compound; case; theory; remark; kB T² d ln k/dT for the reaction from the adsorbed state at 250 °C [eV]; log10 of the rate constant from the adsorbed state in s⁻¹ at 250 °C; lg(k_rev/s⁻¹), T = 250 °C; log10 of the reaction probability at 250 °C
methylated a-SiO2 representing SiOCH, with surface densities of 2.8 nm⁻² for Si-CH3 and 1.4 nm⁻² for OH; "reaction C6H15Si* + H2 → C6H16Si + H* at a full inhibitor layer of butyl(dimethylamino)dimethylsilane (bound by SiMe2(nBu)(NMe2) + H* → SiC6H15* + C2H7N; 0.7 per nm²), surface cell area 1.45 nm², p = 10 Pa"; transition-state theory on rev-vdW-DF2//r2SCAN+rVV10; "r2SCAN+rVV10 missed its lab check on layers' densities and losses; one patch of a glass that a learned potential made; the slab may have a lower form"; 2.48; -15.7; -1.2; -26.8